DFT results

Q: What does ωB97X-D3(BJ) give for the gas-phase protolysis MoO2Cl2 + HBr → MoO2BrCl + HCl?
A: The Mo-Br distance (new bond in the first product) is 2.39 Å, the Mo-Br Mayer bond order (new bond in the first product) is 1.02, the Hirshfeld charge on the Mo in the first product is 0.86 e, the H-Cl distance (new bond in the second product) is 1.28 Å and the H-Cl Mayer bond order (new bond in the second product) is 0.99.

Task: estimate the ωB97X-D3(BJ) result for gas-phase ligand exchange between MoH(O)2Br and AlH3 to form MoH2(O)2 and AlH2Br.
Answer: Mo-Br distance (reacting bond in the first reactant) 2.39 Å, Mo-Br Mayer bond order (reacting bond in the first reactant) 1.03, Hirshfeld charge on the Mo in the first reactant 0.83 e, Al-H distance (reacting bond in the second reactant) 1.59 Å, Al-H Mayer bond order (reacting bond in the second reactant) 0.95 and Hirshfeld charge on the Al in the second reactant 0.49 e